With r²SCAN+rVV10, we obtain for a loss peak (mostly the Si-H stretch of SiH bonded to three Si) in the infrared difference spectrum (after less before, reacting groups only, field normal to the surface, 20 cm-1 line width) of the step Si-H* + RuCp2 → Si-Ru(C5H5)* + CpH on Si(100)-(2×1), with one H on each dimer atom (1.2 nm² cell) (remark: the product may have lower forms) a band position (harmonic approximation) of 2160 cm-1.